When Li2ZnSn (space group F-43m) is calculated with PBE with spin-orbit coupling, the GGA-PBE inversion energy Δ_inv (negative for inverted band order) is 0.56 eV.